Simulation summary

Nb-doped InGaZnO4 (R3m, 6.25% of In sites, 7.7×10²⁰ cm⁻³) (Ga and Zn ordered into distinct layers, ordered neutral dopants, lattice fixed at undoped-host r2SCAN values, 3m site) was studied in DFT-r2SCAN (remark: not checked against measurements; another form is close in energy, and other methods may prefer it), where its mean nearest-neighbor distance of Nb equals 2.083 Å, its shortest nearest-neighbor distance of Nb equals 2.066 Å, its longest nearest-neighbor distance of Nb equals 2.100 Å, its displacement of Nb from the lattice site equals 0.05 Å, its magnetic moment per dopant equals 0.93 μB and its mean nearest-neighbor distance of the replaced atom in the undoped host equals 2.188 Å.